* amorphous InGaZnO4 (cooled at 3 K/ps), Zn atom (bonded to 4 O at 1.90 to 2.06 Å), defect-free, quenched sample 5: LAK on r²SCAN geometries (remark: such values missed their lab check; a learned potential made the glass) C_Q(⁶⁷Zn) -17.3 MHz
* clean Si(001)-(2×1) surface with one P substituted just below the reaction site, reaction PH3(g) → PH2* + H* (dissociative adsorption) at the two atoms of one dimer (bare Si and bare Si), 2.36 nm² slab cell: HSE06-D3(BJ)//r²SCAN+rVV10 (remark: not checked against measurements; its electronic state is in doubt; the adsorbed state is at another site) adsorption energy prior to reaction, negative for binding -1.42 eV
* fluorine-terminated (101) surface of α-cristobalite SiO$_2$ with 4.9 F atoms/nm², C atom (bonded to 3 H and N; one of 2 alike) of intact adsorbed SiMe3(NMe2), surface coverage 0.61 nm⁻²: PBEsol ΔSCF on r²SCAN+rVV10 geometries (remark: not checked against measurements) XPS chemical shift of C 1s with respect to C bonded to 3 H and one N in gaseous (dimethylamino)trimethylsilane 0.73 eV
* the gas-phase dissociative electron attachment e⁻ + SiH2BrI → SiH2Br⁻ + I: B2GP-PLYP-D3(BJ)//ωB97X-D3(BJ) (remark: not checked against measurements) thermochemical reaction threshold ΔE(0 K) 1.21 eV
* reaction MoH2Cp2(g) + 2 NH3(g) → Mo(s) + 4 C2H4(g) + 2 HCN(g): rev-vdW-DF2 (remark: this method missed its lab check, putting depositions too far uphill) reaction energy from total electronic energies 4.05 eV, ΔG$_{rxn}$ (200 °C, each gas at 1 bar) 1.24 eV, ΔG$_{rxn}$ (300 °C, each gas at 1 bar) 0.69 eV, ΔG$_{rxn}$ (400 °C, each gas at 1 bar) 0.16 eV
* wurtzite AlN [P63mc], B on Al's site next to interstitial H, charge -1, Cs symmetry: HSE06 at r²SCAN's lattice length of the defect's B-H bond 1.218 Å
* Ti at the Σ7 (21-30)[0001] symmetric tilt grain boundary in hcp Ru, most stable site, one solute atom per 0.61 nm²: r2SCAN minimum Ti-Ru distance from the solute 2.66 Å, QTAIM charge of the Ti solute 1.49 e, Hirshfeld-partitioned magnetic moment of solute Ti 0.00 μ_B, Voronoi cell volume of the Ti solute 16.9 Å^3
* formation of HBr and SiHBr(SiH$_3$)$_2$ from Br$_2$ and SiH$_2$(SiH$_3$)$_2$ in aqueous solution, 1 M in pure H2O, no dissociation, no explicit solvent waters: r²SCAN-D4/SMD//B3LYP-D4 (remark: checked against only a few measurements) reaction free energy at 25 °C -189.0 kJ mol⁻¹
* hydroxylated monoclinic ZrO2(-111), with 4.5 bridging OH per nm², surface Zr atom (bonded to 6 O, and to Cl of the adsorbate; 1.7 Å below the adsorbate-free surface's top heavy atom) beside reacted Cl2 (split into Cl (on Zr) and ClHO (with OH from the slab, on Zr)), coverage 0.75 per nm²: HSE06 ΔSCF on r²SCAN+rVV10 geometries (remark: its lab check passed, but had no case like this; other products may be lower; less sure for a transition metal in a compound) Zr 3d5/2 binding energy shift relative to the substrate peak 0.05 eV
* monoclinic Ga$_2$O$_3$ [C2/m], β-Ga2O3 structure, b < c < a, β = 104°, uniaxial strain perpendicular to (001), in-plane lattice parameters fixed: HSE06 on r²SCAN geometries (remark: past the first instability in r2SCAN; on a coarse k-mesh that may miss the band edges) bandgap at the r2SCAN peak stress 2.99 eV
* free pair of neutral magnesium and niobium atoms, state: lowest found, energy reference: free atoms: scalar-relativistic r²SCAN (remark: not checked against measurements) two-body interaction energy at 0.5 Å separation 997.3 eV, two-body interaction energy at 0.6 Å separation 553.4 eV, two-body interaction energy at 0.7 Å separation 328.9 eV, two-body interaction energy at 0.8 Å separation 210.9 eV, two-body interaction energy at 0.9 Å separation 142.4 eV, two-body interaction energy at 1 Å separation 97.25 eV
* amorphous HfO$_2$ with 6.7 OH per 100 Å² of surface, reaction O-H* + Hf(MeCp)2Me(OMe) → O-Hf(MeCp)2(OMe)* + CH4 (Hf(MeCp)2Me(OMe) = methoxo(methyl)bis(methylcyclopentadienyl)hafnium) at a full inhibitor layer of aniline (bound by aniline + OH* → C6H6N* + H2O; 4.2 per nm²), A = 1.19 nm², P = 10 Pa: transition-state theory on optB88-vdW//r²SCAN+rVV10 (remark: not checked against measurements; a surface atom is drawn up, over an unknown barrier; from a constrained structure, not a true saddle; one patch of a glass that a learned potential made; the final products' energy is unknown; with estimated vibrations) log10 of the site-normalised net rate (s⁻¹) at 150 °C, parallel reactions not considered -34.1, log10 of the site-normalised net rate (s⁻¹) at 250 °C, parallel reactions not considered -28.5, log10 of the site-normalised net rate (s⁻¹) at 350 °C, parallel reactions not considered -24.7